Simulation summary

| Formula | Space group | Theory | E_f [eV atom⁻¹] |
|---|---|---|---|
| MgIrSi | Pnma | r²SCAN | -0.76 |